Calculated properties

At the PBE0 level, SrPbTeO6 (P312) shows an atomic volume of 15.2 Å³ per atom.

At the GGA-PBEsol level, Ga3Al4As4Sb3 (R3m) shows a hole eff. mass (directional harmonic avg.) of 0.128 m₀.

At the r²SCAN level, GaPt6Mg (P4/mmm, #123) shows an atomic volume of 15.1 Å³ per atom.

According to LDA, ZnCu2CrN (P4/mmm, #123) (-4.5% (001) biaxial strain) has a calculated band-gap energy of 0.00 eV.

At the GGA-PBEsol level, Zn3Pb4Se7 (R3m, #160) (external pressure of 2 GPa) shows a density of states within about 0.4 eV of the Fermi energy of 0.104 states/eV per atom.

At the r²SCAN level, SnC9Si2 (P-4m2) shows an atomic volume of 8.7 Å³ per atom.

At the r²SCAN level, ZnAlSbO (P4/nmm, #129) shows an atomic volume of 16.4 Å³ per atom.

Measurements on Co (P63/mmc) find a saturation moment per atom of 1.7 μB (0 K). According to LDA, alpha-Co (P6_3/mmc, #194) (↑↑↓↓) has a net magnetic moment μ of 0.00 μB/atom.

According to rev-vdW-DF2, La2SbBr2 (P-3m1, #164) has an enthalpy of formation of -1.79 eV/atom.

According to PBEsol+DMFT, Fe6SnSi (P4/mmm) has a largest paramagnetic-state d-shell local moment at long times of 2.389 Bohr magnetons and a maximum short-time (τ = 0) d-shell moment of 2.629 Bohr magnetons.

According to HSE, TiScNa2S4 (P2/m, #10) has a net magnetic moment μ of 0.12 μB/atom.

According to r²SCAN, In2WBr6 (Fm-3m) has an enthalpy of formation of -0.71 eV/atom.